Simulation summary

Q: What does transition-state theory on HSE06-D3(BJ)//r2SCAN+rVV10 give for the reaction N-H* + YCp3 → N-Y(C5H5)2* + CpH (first ligand exchange) on β-Si3N4(0001) with 6.0 NH2 and 6.0 NH per nm² (1.50 nm² cell) (remark: r2SCAN+rVV10 missed its lab check on barriers)?
A: The log10 of the first-order rate constant in s⁻¹ for barrier crossing from the adsorbed state at 100 °C is -10.1, the log10 of the first-order rate constant in s⁻¹ for barrier crossing from the adsorbed state at 200 °C is -5.4, the log10 of the first-order rate constant in s⁻¹ for barrier crossing from the adsorbed state at 300 °C is -2.3 and the log10 of the first-order rate constant in s⁻¹ for barrier crossing from the adsorbed state at 400 °C is -0.1.

Q: What does rev-vdW-DF2//r2SCAN+rVV10 give for the removal of one surface atom as Ag(g) on F/Ag(100) with 6.0 F atoms nm⁻² adsorbed on the originally clean surface (1.33 nm^2 surface supercell) (remark: not checked against measurements; an upper bound)?
A: The energy of removal at the most favourable site found, using surface ligands where any are needed is 3.08 eV.

Task: estimate the DFT (r2SCAN) result for interstitial H near the interface of amorphous SiO2 on β-Ga2O3(010) (3.4 Å into the amorphous SiO2 from interface 1, bonded to 1 O at charge +1, bonded to 1 Si at charge -1) (remark: one site in one model; shallow levels aren't counted; its depth differs with its charge).
Answer: stable charge across the gap of β-Ga2O3 1 e

Q: What does DFT (r2SCAN) give for Te on P's site next to interstitial H in zinc-blende GaP (F-43m) (charge 0, atom: Te with 4 Ga at 2.61 to 3.03 Å, part of the defect)?
A: The ground-state q_Bader(Te) is -0.48 e.

Task: estimate the PBEsol ΔSCF on r2SCAN geometries result for N on Ge's site next to a vacancy of Ge in diamond-cubic Ge (Fd-3m) (at the measured lattice, charge -1, atom: N with 3 Ge at 1.95 to 1.96 Å, part of the defect) (remark: such values missed their lab check; the ground state's spin is unsure; one k-point can split like atoms by about 0.3 eV; less sure, as charge may have moved towards the hole).
Answer: N 1s core-level shift with respect to N_Ge in the -1 charge state 0.24 eV

Task: estimate the DFT (r2SCAN) result for C on the Si site at the coincidence interface between tetragonal MoSi2(110) and N-terminated TaN(0001) in the WC structure (substituting for Si on the interface plane, one solute atom per 0.71 nm², matched at 4:9 surface cells, rotated by 0.1°, TaN strained by 2.8% and 2.5%) (remark: not checked against measurements; an idealized interface, with no sites tried inside the TaN).
Answer: solute segregation energy, referenced to a substitutional site in bulk MoSi2 (negative values favour segregation) -1.85 eV

Q: What does rev-vdW-DF2 give for atomic H adsorbed on Ir(111) precovered with 2.5 (Cp) per nm² (1.61 nm² cell)?
A: The shortest H–Ir bond length between adsorbate and surface is 1.61 angstrom.

Q: What does HISS give for an O vacancy with added H near the HfO2/Si(001) interface (6.5 Å deep in a-HfO2 from interface 1 (top (001) surface of Si)) (remark: one site in one model; a lower structure may be missing; the passivant doesn't stay bonded at the defect; its depth differs with its charge; not checked against measurements)?
A: The dissociation energy for release of a free H atom, defect charge q = +2 in both initial and final states is 1.86 eV.

Q: What does transition-state theory on rev-vdW-DF2 with r2SCAN+rVV10's prefactor give for a single Ga adatom on monolayer MoSe2 (remark: the same calculation in r2SCAN+rVV10 missed its lab check on barriers)?
A: The hopping rate per path in the easiest direction at 25 °C is 2.3e+10 s⁻¹ and the hopping rate per path in the easiest direction at 100 °C is 6.5e+10 s⁻¹.

Q: What does HSE06 (partly with r2SCAN force constants) + T-matrix and Boltzmann transport give for the Co_Zn defect in IGZO (R3m) (ordered supercell, charge state 0, 3 unpaired spins, isotropic average) (remark: the same calculation in r2SCAN missed its lab check; leaves out scattering by the defect's spin or reorientation; the real, disordered material conducts heat much less well)?
A: The 300 K lattice thermal conductivity at a defect density of 1E17 cm-3 is 24.6 W/m-K, the lattice thermal conductivity κL (300 K, 1e18 defects/cm³) is 24.6 W/m-K, the lattice thermal conductivity at 300 K for a defect concentration of 1 × 10¹⁹ cm⁻³ is 24.6 W/m-K, the lattice thermal conductivity at 300 K for a defect concentration of 1 × 10²⁰ cm⁻³ is 24.4 W/m-K and the κ_lat(300 K) at a defect concentration of 1×10²¹ cm⁻³ is 23.0 W/m-K.

Q: What does rev-vdW-DF2 give for the band of the O-H stretch of weakly hydrogen-bonded OH bonded to Si (2 modes per cell) at the reacting site before the step O-H* + O-HfBr3* → (O)2HfBr2* + HBr (earlier: HfBr4 binds at O-H and loses Br as HBr) on amorphous SiO2 surface with 4.1 OH groups per nm² (supercell cross-section 1.5 nm²) (remark: such values missed their lab check in r2SCAN+rVV10; one small patch, and a learned potential made the glass)?
A: The intensity-weighted harmonic frequency ΣI_iω_i/ΣI_i is 3566 1/cm.

Task: estimate the HSE06 band edges on the r2SCAN+rVV10 line-up result for an MFM capacitor at V = 0 (film: Pca21 Hf0.5Zr0.5O2 (001), both electrodes: TaN (111) with Ta termination) (t = 8 cation layers, ordered alloy, B1 TaN strain-matched to the film, abrupt monodomain model, P = 0 for cubic fluorite, 1/2 excess N per outermost cation at the top interface, P pointing from bottom to top) (remark: this method missed its lab check; an electrode reconstructed; the film became distorted at an interface).
Answer: φBn at the interface where P points from the electrode into the film 1.51 eV, n-type SBH (polarization into the interface) 1.41 eV, Φp (P pointing away from the interface) 4.24 eV and p-type Schottky barrier with polarisation pointing towards the interface 4.34 eV

Q: What does RPBE//rev-vdW-DF2 give for Ru(tmm)(CO)3 adsorbed on Al-terminated RuAl(100) precovered with 3.1 CH3CH(CH2)CH3 per nm² (1.61 nm² cell, tmm: trimethylenemethane) (remark: the same calculation in rev-vdW-DF2 missed its lab check on clean surfaces)?
A: The adsorption energy E_ads (negative = bound) is 1.55 eV and the ΔE_ads relative to the clean surface (positive = weaker adsorption) is 1.80 eV.

Q: What does hybrid DFT (HSE06) give for the Re_Ti defect in tetragonal strontium titanium trioxide (I4/mcm) (charge +2, spin 1/2, about C1 symmetry, nucleus: Ti with 6 O at 1.89 to 2.01 Å, 3.95 Å from the atom with the most spin) (remark: hardly checked against measurements for such a metal; some of the distortion may be the host's own)?
A: The A_iso(⁴⁷Ti) is 1.17 MHz and the A_dip(⁴⁷Ti) (A∥ = A_iso + 2A_dip) is 0.18 MHz.

Q: What does ωB97X-D3(BJ) give for the homogeneous gas reaction in which RuHF4 and SiH4 swap ligands to yield RuH2F3 and SiH3F (remark: a species has a lower, rearranged form; a species is a high-lying doublet, not what would really form)?
A: The ΔS of reaction at 1 bar and 298 K is 22.9 J/(mol K) and the reaction zero-point energy change ΔE_ZPE is 5.7 kJ/mol.

Task: estimate the RPBE-D3//r2SCAN+rVV10 result for SiH(NMe2)3 adsorbed on bare GaN(10-10) (coverage 1.01 per nm², reacted: split into SiC4H13N2 (on Ga and N) and C2H6N (on Ga), 1 Si-N bond opened) (remark: not checked against measurements; other products may be lower).
Answer: ΔE_ads, reactive, from the gas phase (exothermic < 0) -3.03 eV

Task: estimate the hybrid DFT (HSE06) result for an O vacancy with added F near the interface of orthorhombic Hf0.5Zr0.5O2(100) on amorphous SiO2 (0.6 Å into the amorphous SiO2 from interface 1) (remark: one site in one model).
Answer: spin-only total magnetic moment of the supercell, charge state +1 0.00 μ_B, shortest bond length of the F atom, to Si, charge state +1 1.609 angstrom and net atomic charge on the F atom from IAO population analysis, charge state +1 -0.51 e

Task: estimate the rev-vdW-DF2 result for adsorbed acetylacetonate on Al-terminated Ni2Al3(10-11) (1.93 nm² cell, acac: acetylacetonate) (remark: the surface itself rearranges; at best metastable in rev-vdW-DF2; a forced packing, past saturation).
Answer: work function for an areal density of 4.7 adsorbates per nm² 2.52 eV

Q: What does HISS + transition-state theory with a kT/h prefactor give for a Si dangling bond back-bonded to three C atoms near the Al2O3/4H-SiC(0001) interface (0.9 Å into the 4H-SiC from interface 1, the Si face, (0001), of 4H-SiC against Al2O3, total charge 0, reaction: Si-H + H′2 → Si-H′ + HH′) (remark: one path at one site in one model; the same calculation in HSE06 missed its lab check)?
A: The log10 of the ZPE-corrected forward rate constant in s⁻¹ at 125 °C is -12.0, the log10 of the ZPE-corrected forward rate constant in s⁻¹ at 400 °C is -1.6, the log10 kr (s⁻¹, ZPE-corrected, T = 125 °C) is -11.7 and the log10 kr (s⁻¹, ZPE-corrected, T = 400 °C) is -1.4.

Task: estimate the CCSD(T)//ωB97X-D3(BJ) result for the gas-phase dissociative ionization e⁻ + SnCl2(NEtMe) → SnCl2 + NEtMe⁺ (rearranged) + 2 e⁻ (remark: not checked against measurements).
Answer: thermochemical threshold at 0 K 6.29 eV

Q: What does PBEsol on rescaled r2SCAN geometries give for Cl trapped at a vacancy of Si in TiSi2 (Cmcm) (the lowest of the inequivalent Si sites, Cl next to 4 Ti and 8 Si, including the vacancy's formation, Cl taken from HCl with release of H2, removed Si referred to the pure element) (remark: not checked against measurements)?
A: The solution energy E_sol excluding zero-point energy is 3.20 eV and the solution energy E_sol with r²SCAN ZPE is 3.18 eV.

Task: estimate the LAK on r2SCAN geometries result for a Zn atom (bonded to 4 O; 3.76 Å from the defect) at an O vacancy holding one H (charge +1; as H on metal; the missing O was bonded to 4 Zn; nearest metals Zn at 1.8 Å, Zn at 1.9 Å, Zn at 2.6 Å, Zn at 2.7 Å and Zn at 3.1 Å) in amorphous gallium zinc oxide with an atomic Ga:Zn ratio of 1:5 (remark: such values missed their lab check; a learned potential made the glass).
Answer: ⁶⁷Zn quadrupolar coupling constant C_Q -18.3 MHz

Task: estimate the DFT (r2SCAN) result for an O atom (bonded to 3 In and 1 Zn; 3.69 Å from the defect) at interstitial H (charge +1; as a hydroxyl; nearest metals In at 2.6 Å, In at 2.6 Å, In at 2.8 Å, Zn at 2.9 Å and Zn at 3.1 Å) in amorphous In-Zn oxide (In:Zn = 1:1) (remark: not checked against measurements; a learned potential made the glass; without the cell's charged background, about 0.2 eV higher per unit of positive charge; with the core hole its sign may differ).
Answer: O 1s binding energy shift without final-state effects, relative to the O average in the defect-free film 0.40 eV and initial-state O 1s core-level binding energy shift relative to the same atom in the defect-free structure 0.39 eV

Q: What does DFT (r2SCAN) give for a Ga atom (bonded to 4 O; 2.84 Å from the defect) at an O vacancy holding one H (charge +1; as H on metal; the missing O was bonded to 2 Ga and 1 Zn; nearest metals Ga at 1.7 Å, Zn at 2.0 Å, Ga at 2.5 Å, Ga at 2.8 Å and Ga at 3.2 Å) in amorphous gallium zinc oxide with an atomic Ga:Zn ratio of 5:1 (remark: not checked against measurements; a learned potential made the glass; without the cell's charged background, about 0.2 eV higher per unit of positive charge; with the core hole its sign may differ)?
A: The Ga 1s binding energy shift without final-state effects, relative to the Ga average in the defect-free film is 0.01 eV and the initial-state Ga 1s core-level binding energy shift relative to the same atom in the defect-free structure is 0.14 eV.